Computed values

| formula | symmetry | case | theory | remark | result | experiment |
|---|---|---|---|---|---|---|
| InAlTe3 | C2/m | - | PET-MAD-S 1.6+D3(BJ) (machine-learned potential) | - | E_form -0.42 eV atom⁻¹ | - |
| Ga₂Se₂Te | I4₁md | (100)-plane biaxial strain: +1.5% | DFT (PBEsol) | - | ε(0) 9.9 | - |
| Ag₃Zn₂Al | Cmmm | - | r2SCAN meta-GGA | - | D_calc 8.512 g/cc; average distance from each atom to its closest neighbor 2.722 Å; average Ag-site bond length (first coordination sphere) 2.814 Å | - |
| MoSiGe | P3₂12 | (0001)-plane biaxial strain: -0.75% | HISS | - | calculated energy band gap 0.65 eV | - |
| YZr₂N₃ | P3̄m1 | - | DFT (PBEsol) | - | B0 235 GPa | - |
| ZrZn₂Ge | P4/mmm | - | HSE06 hybrid DFT | - | second-order elastic constant C13 64.03 GPa; second-order elastic constant C33 158.8 GPa; second-order elastic constant C44 65.52 GPa; Hill-averaged Poisson ratio 0.252; polycrystalline longitudinal elastic wave velocity vl 5.112 km/s; polycrystalline shear wave velocity 2.944 km/s | - |
| HfPt₈ | I4/mmm | - | r2SCAN meta-GGA | - | calculated energy band gap 0.00 eV | - |
| MgAu₄Sn | F4̄3m | - | r2SCAN meta-GGA | - | average DOS within approximately ±0.4 eV of the Fermi level 0.330 states/eV per atom; max. Γ phonon freq. (computed cell) 217.0 cm⁻¹ | - |
| Fr₂Ga₂P₂O | C2/m | - | DFT (PBEsol) | - | B0 32 GPa | - |
| NbW | Cmme | - | r2SCAN meta-GGA | - | polycrystalline shear wave velocity 2.480 km/s; Debye temperature from elastic constants 323.6 K | - |
| AuAg₄In₃ | P6̄m2 | - | HSEsol | doubtful | average DOS within approximately ±0.2 eV of the Fermi level 0.340 states/eV per atom | - |
| In2GaAlP4 | R3m | - | r2SCAN meta-GGA | - | unit cell dimension a 4.017 Å; unit-cell edge length c 39.50 Å; D_calc 4.062 g/cc; average distance from each atom to its closest neighbor 2.411 Å | - |
| NaAgPtCl6 | P312 | - | SevenNet-0 (machine-learned potential) | - | lowest Γ-point phonon frequency excluding acoustic modes (imaginary reported as negative) 38.35 cm⁻¹ | - |
| Ga₅Al₂As₄Sb₃ | R3m | (101̄0)-plane biaxial strain: -1.5% | r2SCAN meta-GGA | - | average volume per atom 24.9 Å^3/atom | - |
| AlGa₃P₂Sb₂ | C2 | - | HSE06 hybrid DFT | - | max. Γ phonon freq. (computed cell) 424.9 cm⁻¹; Al₂PSb–Ga₂PSb mixing energy (I4̄2d endmembers as reference) 2.073 meV per atom | - |
| Re₃SnGe₂ | P6/mmm | - | r2SCAN meta-GGA | - | E_form 0.39 eV atom⁻¹ | - |
| CuTaN₂ | R3̄m | - | r2SCAN meta-GGA | - | electron band mass 0.34 m₀ | - |
| RhNiCu₂ | Fm3̄m | - | WC | - | E_form 0.15 eV atom⁻¹ | - |
| CdY₃N | Pmmm | - | DFT (PBEsol) | - | E_form -0.85 eV atom⁻¹ | - |
| As₂S₃ | Pnma | - | rev-vdW-DF2 | doubtful: it includes the strain energy of another functional's geometry | E_form -0.21 eV atom⁻¹ | As2S3 (orpiment, P21/c): formation enthalpy = -88.7 kJ/mol (single crystal, 298 K) |
| SrSiP₂ | I4̄2d | - | HSE06 hybrid DFT | - | E_form -0.76 eV atom⁻¹ | - |
| ScInAl₂O₆ | P3̄m1 | - | HISS | - | average volume per atom 10.4 Å^3/atom | - |
| YPt₄In | F4̄3m | - | DFT (PBEsol) | - | average DOS within approximately ±0.2 eV of the Fermi level 0.571 states/eV per atom; shear modulus (VRH average) 66.91 GPa; Hill-averaged Young's modulus 179.2 GPa; second-order elastic constant C11 246.9 GPa; second-order elastic constant C12 154.8 GPa; second-order elastic constant C44 85.98 GPa | - |
| NbCo₂Cu | Fm3̄m | (001)-plane biaxial strain: +1.5% | HSE06 hybrid DFT | - | average DOS within approximately ±0.2 eV of the Fermi level 0.182 states/eV per atom; mean Fermi speed 3.685 10⁵ m/s; energy difference ΔE with respect to the unstrained lattice 4.364 meV per atom; average in-plane normal stress (+ tensile, − compressive) 3.776 GPa | - |
| La₂Pd₂Si | Immm | - | DFT (PBEsol) | - | E_form -0.85 eV atom⁻¹ | - |
| Pb3MgS4 | Amm2 | - | DFT-LDA | - | directionally averaged hole effective mass (harmonic mean) 0.198 m₀ | - |
| YSc₂InN₄ | Pmmm | - | DFT (PBEsol) | - | lowest Γ-point phonon frequency excluding acoustic modes (imaginary reported as negative) 88.28 cm⁻¹ | - |
| YMgB₄ | P6/mmm | (2+2) SL | r2SCAN meta-GGA | - | D_calc 3.993 g/cc; average distance from each atom to its closest neighbor 2.093 Å; unit cell dimension a 3.191 Å; unit-cell edge length c 14.75 Å; mean interatomic distance between yttrium and its 12 nearest neighbouring atoms 2.680 Å; mean interatomic distance between magnesium and its 12 nearest neighbouring atoms 2.535 Å | - |
| AgCu₅ | P4/mmm | under 20 GPa | DFT-LDA | - | average DOS within approximately ±0.2 eV of the Fermi level 0.279 states/eV per atom | - |
| LaSc2AlN4 | R3m | - | PET-OMAD-S (machine-learned potential) | - | average volume per atom 11.9 Å^3/atom | - |
| PdInNiSn₂ | P3m1 | - | HSE06 hybrid DFT | - | calculated energy band gap 0.00 eV | - |
| MnGa₂O₄ | I4̄ | - | HSE06 hybrid DFT | - | E_form -1.90 eV atom⁻¹ | - |